{"formula": "CaPtGeH", "sg": "P4/nmm", "xc": "DFT-HSE06", "remark": "doubtful: it includes the strain energy of another functional's geometry", "ΔHf [eV per atom]": -0.71}
{"formula": "In3GaAs2Sb2", "sg": "Cm", "xc": "r²SCAN+SOC", "ΔHf [eV per atom]": -0.30}